Simulation summary

PET-OMat-S (machine-learned potential) predicts that orthorhombic WSnO4 (+1.5% biaxial strain in the (001) plane, other dimensions held) has an energy relative to the unstrained cell of 4.001 meV/atom and a mean in-plane stress, positive in tension of 2.848 GPa. AM05 predicts that cubic WRh3 in Pm-3m has a lowest optical phonon at the zone centre (negative if imaginary) of 103.2 cm⁻¹.